[r2SCAN] AlGaInP3 (Cmc21, No. 36): hole mass (harmonic mean over directions) = 0.349 m_e
[r²SCAN+rVV10] Au2GeMnS4 (I-4, No. 82): hole mass (harmonic mean over directions) = 0.571 m_e, largest spin moment on one atom = 4.263 μB
[vdW-DF2] Cl4H2KTl (I422, No. 97): hole mass (harmonic mean over directions) = 0.876 m_e
[PBEsol] Br3Cl3CsIn2Y (P1, No. 1) (remark: doubtful): hole mass (harmonic mean over directions) = 1.249 m_e
[HSE06] In2LaO6Sc (R-3, No. 148) (remark: doubtful): hole mass (harmonic mean over directions) = 2.213 m_e
[LDA] BN2Sc (R3m, No. 160) (remark: doubtful): hole mass (harmonic mean over directions) = 0.708 m_e
[LAK] RbCsI2S6 (Pm) (remark: doubtful): hole mass (harmonic mean over directions) = 1.428 m_e
[AM05] O8SiSn3 (Immm, No. 71): hole mass (harmonic mean over directions) = 1.381 m_e
[r2SCAN] CaMg2S3 (P-3m1, No. 164): hole mass (harmonic mean over directions) = 0.554 m_e
[rMGGAC] CdHg2STe2 (P3m1, No. 156): hole mass (harmonic mean over directions) = 0.181 m_e
[rVV10] S2Se4SnZr2 (P3m1, No. 156) (remark: doubtful: the gap is so narrow that the bands may be inverted): hole mass (harmonic mean over directions) = 0.279 m_e
[PBEsol] Mg2Se2TeZn (I-4m2, No. 119): hole mass (harmonic mean over directions) = 0.664 m_e, shear modulus (Hill average) = 15.60 GPa, Young's modulus (Hill average) = 42.19 GPa, elastic constant C11 = 75.83 GPa, elastic constant C12 = 25.71 GPa
[rVV10] GaBr2I (P-1): hole mass (harmonic mean over directions) = 0.779 m_e, shear modulus (Hill average) = 5.84 GPa, Young's modulus (Hill average) = 15.11 GPa, Poisson's ratio (Hill average) = 0.293
[TASK] Ca2GeTe3 (P-3m1) (remark: doubtful): hole mass (harmonic mean over directions) = 1.518 m_e
[PBEsol] BeCdSSe (Pmm2): hole mass (harmonic mean over directions) = 0.339 m_e, shear modulus (Hill average) = 29.23 GPa, Young's modulus (Hill average) = 76.95 GPa, Poisson's ratio (Hill average) = 0.316, longitudinal speed of sound in a polycrystal = 4.798 km/s
[SCAN] Al4AsSb3 (P-4m2, No. 115): hole mass (harmonic mean over directions) = 0.202 m_e
[mBEEF] MgY2ZrN4 (I-42m): hole mass (harmonic mean over directions) = 1.534 m_e
[TASK] Cd2Hg3MgTe6 (P3m1, No. 156): hole mass (harmonic mean over directions) = 0.179 m_e
[r²SCAN+D3(BJ)-ATM] Al2LuO6Sc (R3, No. 146) (remark: doubtful): hole mass (harmonic mean over directions) = 1.021 m_e
[LMBJ] Ag2NaSe2Tl (P-3m1, No. 164) (remark: doubtful): hole mass (harmonic mean over directions) = 0.252 m_e
[HLE17] Al3AsPSb (Cm, No. 8) (remark: doubtful): hole mass (harmonic mean over directions) = 0.490 m_e
[LDA] ClHNa2O (P21/m, No. 11) (remark: doubtful): hole mass (harmonic mean over directions) = 1.701 m_e
[LDA] GaN5Sc4 (I4/m, No. 87): hole mass (harmonic mean over directions) = 0.388 m_e
[SOGGA] Br4Fr2ILi3 (Cm, No. 8) (remark: doubtful): hole mass (harmonic mean over directions) = 1.287 m_e
[WC] K2SeI4 (I4/mmm): hole mass (harmonic mean over directions) = 2.931 m_e
[PBEsol] CaSe7Y4 (Cm, No. 8): hole mass (harmonic mean over directions) = 0.518 m_e, shear modulus (Hill average) = 30.54 GPa, Young's modulus (Hill average) = 79.03 GPa, Poisson's ratio (Hill average) = 0.294, longitudinal speed of sound in a polycrystal = 4.494 km/s
[r2SCAN] Al5N2P3 (R3m, No. 160) (remark: doubtful: the gap is so narrow that the bands may be inverted): hole mass (harmonic mean over directions) = 0.405 m_e
[vdW-DF3-opt2] RhAlI6 (C2) (remark: doubtful): hole mass (harmonic mean over directions) = 1.570 m_e
[r2SCAN] Cl6CsIn2Rb (Cm, No. 8) (remark: doubtful): hole mass (harmonic mean over directions) = 2.129 m_e
[r²SCAN-L] Ba2HfO6Pt (Fm-3m, No. 225) (remark: doubtful): hole mass (harmonic mean over directions) = 2.051 m_e
[HSE06] CuHg2AlSe4 (I-42m): hole mass (harmonic mean over directions) = 0.217 m_e
[PBEsol] MgB2Se4 (I4/m): hole mass (harmonic mean over directions) = 0.494 m_e, shear modulus (Hill average) = 22.16 GPa, Young's modulus (Hill average) = 54.82 GPa, elastic constant C11 = 54.42 GPa, elastic constant C12 = 20.28 GPa, elastic constant C13 = 9.84 GPa